At the r²SCAN+SOC level, Bi substituting for Al (site 2 of 2) in D022 TiAl3 (1 in 27) shows an energy of substitution of 1.62 eV.
At the HSE06 level, a neutral Te vacancy (V_Te) (3-fold site) in a sheet of Sb2 Te5 (35-atom host supercell) (remark: doubtful) shows an ionization potential (IP) of 4.95 eV.